SOGGA run on wurtzite indium bismuthide finished: DOS within ~0.2 eV of EF = 0.058 states/eV per atom
DFT (LDA) run on GeSi5 in Pm, As substituting for Ge, 1 in 8 (remark: doubtful: it includes the strain energy of another functional's geometry) finished: energy of substitution = 0.35 eV
DFT-r2SCAN run on LaSc2Zn in P4/mmm, Lu_Sc, 1 in every 16 substituted finished: DOS within ~0.4 eV of EF = 1.127 states/eV per atom
DFT-HSE06 run on Sc2Ta3C4 in C2/m, (001) surface, 6.9 Å film finished: electron work function = 2.58 eV
mBJ run on Sr4IrO6 in R-3c finished: maximum local spin moment = 0.705 Bohr magnetons
mBEEF run on TeAsCl in P63mc, 2D sheet, 1 ML (remark: doubtful: it includes the strain energy of another functional's geometry) finished: enthalpy of formation = -0.33 eV/atom
BLYP run on ordered NbAs0.5P0.5 in C2 finished: calculated HOMO-LUMO energy gap ΔEHL = 0.000 eV
optPBE-vdW run on Hf4O in Pm-3m, Ti substituting for Hf (14-fold site), 1 in 32 (remark: doubtful: it includes the strain energy of another functional's geometry) finished: energy of substitution = 0.09 eV
WC run on TaNbCu3Al3 in P4mm, Li_Cu (next to 2 Al, 6 Cu, 2 Nb and 2 Ta), 1 in every 12 substituted (remark: doubtful: it includes the strain energy of another functional's geometry) finished: energy of substitution = 0.68 eV
TM run on Li2TlAsS4 in I-42m, (100) surface, 6.6 Å thick finished: electron affinity = 3.79 eV
DFT-r2SCAN run on Y6GaTe5 in C2/m, Ti_Y (site 1 of 2), 1 in every 18 substituted (remark: doubtful) finished: energy of substitution = 1.95 eV
DFT-r2SCAN run on SrMg4 in I4/m, (110) surface, 10.2 Å thick finished: surface formation energy = 0.69 J m-2
DFT-r2SCAN run on Mg2Sc6C in Fm-3m, neutral Sc vacancy, 36-atom cell finished: average outward relaxation of the first-neighbor shell around the defect = 0.174 Å, maximum host-atom displacement = 0.174 Å
RS-DDH run on Rb4Au2SbBi in Amm2, Mn substituting for Au, 1 in 8 finished: calculated HOMO-LUMO energy gap ΔEHL = 0.701 eV, total spin moment per cell = 4 Bohr magnetons, maximum local spin moment = 4.257 Bohr magnetons
PET-OMat-S (machine-learned potential) run on monoclinic AlNbO4 in C2/m, (001) surface, 12.3 Å film finished: surface formation energy = 0.68 J m-2
DFT-PBEsol run on Mn2FeNi in P4/mmm, Ru_Fe, 1 in every 8 substituted finished: DOS within ~0.4 eV of EF = 1.088 states/eV per atom, spin polarization P close to the Fermi level = 28.65 %, total spin moment per cell = 58.58 Bohr magnetons, maximum local spin moment = 2.834 Bohr magnetons